DFT results

the reaction SiCl4* → SiCl3* + Cl* on Si-terminated C54-TiSi2(111) precovered with 3.3 (Cp) per nm² (in-plane cell area 1.82 nm²) was studied in rev-vdW-DF2, where its Si-Cl distance in the transition state (breaking bond) equals 2.83 Å, its magnitude of the transition state's imaginary frequency (rigid slab) equals 50 cm-1, its net Bader charge on the adsorbate in the transition state equals -0.84 e and its zero-point correction to the forward barrier equals -0.06 eV. the loss of one Cl atom from adsorbed SiCl2F2 to the Si/Ti-terminated Ti5Si3(0001) surface, leaving SiClF2* and Cl* was studied in rev-vdW-DF2 (remark: the program warned about an electronic state; the barrier may be too low, as DFT didn't follow the whole path; it probably has a faster way to split), where its Si-Cl distance in the transition state (breaking bond) equals 3.47 Å, its magnitude of the transition state's imaginary frequency (rigid slab) equals 57 cm-1, its net Bader charge on the adsorbate in the transition state equals -1.23 e and its zero-point correction to the forward barrier equals -0.01 eV. the reaction SiH2Cl2* → SiH2Cl* + Cl* on Si-terminated CoSi2(111) precovered with 3.6 CO per nm² (1.12 nm² cell) was studied in rev-vdW-DF2, where its Si-Cl distance in the transition state (breaking bond) equals 2.25 Å, its magnitude of the transition state's imaginary frequency (rigid slab) equals 159 cm-1, its net Bader charge on the adsorbate in the transition state equals -0.20 e and its zero-point correction to the forward barrier equals -0.04 eV.